{"compound": "CsMgPuF₆", "space_group": "Imma, orthorhombic", "method": "r²SCAN+U", "absolute value of the spin moment μS at the Pu site (SOC included) [μB]": 4.27, "total ms (with SOC) [μB per formula unit]": 4.86}